Calculated properties

Al$_3$AuCa$_3$Sn$_2$ [P-62m] by r2SCAN meta-GGA → bulk modulus B$_0$ 60 GPa
G-phase Ni$_{16}$Si$_7$Ti$_6$ by r2SCAN meta-GGA → bulk modulus B$_0$ 215 GPa